When GdAg3Br6 (R-3) is calculated with PBE+U, the largest spin moment on one atom is 6.860 μB.